DFT results

At the r²SCAN level, K<sub>2</sub>NaTlF<sub>6</sub> in Fm-3m shows a F 2p electron count per atom (filled states) of 5.7 and a mean energy of the filled fluorine 2p states measured from the valence band edge of -1.12 eV.
At the r²SCAN level, Y<sub>8</sub>AgIn<sub>3</sub> in P6<sub>3</sub>mc shows an Y 4d electron count per atom (filled states) of 2.0, a centroid of the occupied Y 4d PDOS (E<sub>F</sub> = 0) of -1.50 eV, an Ag 4d electron count per atom (filled states) of 9.7, a centroid of the occupied Ag 4d PDOS (E<sub>F</sub> = 0) of -5.34 eV, an In 5s electron count per atom (filled states) of 1.2 and a centroid of the occupied In 5s PDOS (E<sub>F</sub> = 0) of -5.85 eV.
According to r²SCAN, Mg<sub>2</sub>AgGa<sub>3</sub> in Fmmm has an Ag 4d electron count per atom (filled states) of 9.8, a centroid of the occupied Ag 4d PDOS (E<sub>F</sub> = 0) of -5.73 eV, a Ga 4s electron count per atom (filled states) of 1.3, a centroid of the occupied Ga 4s PDOS (E<sub>F</sub> = 0) of -6.65 eV, a Ga 4p electron count per atom (filled states) of 2.7 and a centroid of the occupied Ga 4p PDOS (E<sub>F</sub> = 0) of -3.52 eV.
At the r²SCAN level, TlV2O4(IO3)3 in Ima2 shows a Tl 6s electron count per atom (filled states) of 1.9, a mean energy of the filled thallium 6s states measured from the valence band edge of -2.27 eV, a Tl 6p electron count per atom (filled states) of 0.4, a mean energy of the filled thallium 6p states measured from the valence band edge of -2.85 eV, a V 3d electron count per atom (filled states) of 2.9 and a mean energy of the filled vanadium 3d states measured from the valence band edge of -3.55 eV.
At the r²SCAN level, Mo<sub>8</sub>Cr in I4/mmm shows a Mo 4d electron count per atom (filled states) of 5.2, a centroid of the occupied Mo 4d PDOS (E<sub>F</sub> = 0) of -2.93 eV, a Cr 3d electron count per atom (filled states) of 5.0 and a centroid of the occupied Cr 3d PDOS (E<sub>F</sub> = 0) of -2.24 eV.
At the r²SCAN level, Tl<sub>2</sub>ScF<sub>5</sub> in C2/c shows a F 2p electron count per atom (filled states) of 5.6 and a mean energy of the filled fluorine 2p states measured from the valence band edge of -2.76 eV.
At the r²SCAN level, ScMgNi in I4mm shows a Sc 3d electron count per atom (filled states) of 2.0, a centroid of the occupied Sc 3d PDOS (E<sub>F</sub> = 0) of -1.82 eV, a Ni 3d electron count per atom (filled states) of 9.0 and a centroid of the occupied Ni 3d PDOS (E<sub>F</sub> = 0) of -2.01 eV.
According to r2SCAN+rVV10, YbSe<sub>4</sub>Cl<sub>6</sub> in P-1 has an Yb 5d electron count per atom (filled states) of 1.7, an Yb 4f electron count per atom (filled states) of 13.3, a centroid of the occupied Yb 4f PDOS (E<sub>F</sub> = 0) of -1.61 eV, a Se 4p electron count per atom (filled states) of 3.6, a Cl 3p electron count per atom (filled states) of 5.4 and a centroid of the occupied Cl 3p PDOS (E<sub>F</sub> = 0) of -2.59 eV.
At the r2SCAN+rVV10 level, RbNi<sub>2</sub>Te<sub>3</sub> in P-3m1 shows a Te 5p electron count per atom (filled states) of 4.5 and a mean energy of the filled tellurium 5p states measured from the valence band edge of -3.18 eV.
At the r²SCAN level, RbCdB3O6 in C2/c shows a Rb 4p electron count per atom (filled states) of 6.0, a mean energy of the filled rubidium 4p states measured from the valence band edge of -8.48 eV, a Cd 4d electron count per atom (filled states) of 9.9, a mean energy of the filled cadmium 4d states measured from the valence band edge of -5.77 eV, a B 2p electron count per atom (filled states) of 1.1 and a mean energy of the filled boron 2p states measured from the valence band edge of -4.82 eV.
According to r²SCAN, Y<sub>4</sub>Ni<sub>2</sub>Ge<sub>4</sub>Bi in C2/m has an Y 4d electron count per atom (filled states) of 2.1, a centroid of the occupied Y 4d PDOS (E<sub>F</sub> = 0) of -2.56 eV, a Ni 3d electron count per atom (filled states) of 8.9, a centroid of the occupied Ni 3d PDOS (E<sub>F</sub> = 0) of -1.99 eV, a Ge 4s electron count per atom (filled states) of 1.4 and a centroid of the occupied Ge 4s PDOS (E<sub>F</sub> = 0) of -8.92 eV.
According to r²SCAN, Sr<sub>3</sub>Lu<sub>4</sub>O<sub>9</sub> in R3 has a Lu 5d electron count per atom (filled states) of 1.3, a mean energy of the filled lutetium 5d states measured from the valence band edge of -2.37 eV, a Lu 4f electron count per atom (filled states) of 14, a mean energy of the filled lutetium 4f states measured from the valence band edge of -1.56 eV, an O 2p electron count per atom (filled states) of 5.1 and a mean energy of the filled oxygen 2p states measured from the valence band edge of -1.79 eV.
At the r2SCAN+rVV10 level, Ba<sub>8</sub>Pd<sub>3</sub>Pt in R-3m shows a Ba 5p electron count per atom (filled states) of 6.0, a centroid of the occupied Ba 5p PDOS (E<sub>F</sub> = 0) of -14.26 eV, a Pd 4d electron count per atom (filled states) of 9.7, a centroid of the occupied Pd 4d PDOS (E<sub>F</sub> = 0) of -2.99 eV, a Pt 5d electron count per atom (filled states) of 9.5 and a centroid of the occupied Pt 5d PDOS (E<sub>F</sub> = 0) of -3.10 eV.
According to r²SCAN, La<sub>2</sub>Pt<sub>9</sub>Al in Cmmm has a La 5d electron count per atom (filled states) of 2.0, a centroid of the occupied La 5d PDOS (E<sub>F</sub> = 0) of -3.33 eV, a La 4f electron count per atom (filled states) of 0.2, a centroid of the occupied La 4f PDOS (E<sub>F</sub> = 0) of -2.27 eV, a Pt 5d electron count per atom (filled states) of 9.0 and a centroid of the occupied Pt 5d PDOS (E<sub>F</sub> = 0) of -3.31 eV.
According to r2SCAN+rVV10, tetragonal CsPbBr<sub>3</sub> has a Cs 5p electron count per atom (filled states) of 6.0, a mean energy of the filled cesium 5p states measured from the valence band edge of -7.92 eV, a Pb 6s electron count per atom (filled states) of 2.0, a mean energy of the filled lead 6s states measured from the valence band edge of -7.10 eV, a Pb 6p electron count per atom (filled states) of 1.4 and a Br 4p electron count per atom (filled states) of 5.5.
According to r²SCAN, AuGaO<sub>2</sub> in R-3m has an Au 5d electron count per atom (filled states) of 9.5, a mean energy of the filled gold 5d states measured from the valence band edge of -3.48 eV, a Ga 4s electron count per atom (filled states) of 0.5, a mean energy of the filled gallium 4s states measured from the valence band edge of -7.99 eV, a Ga 4p electron count per atom (filled states) of 0.7 and a mean energy of the filled gallium 4p states measured from the valence band edge of -6.00 eV.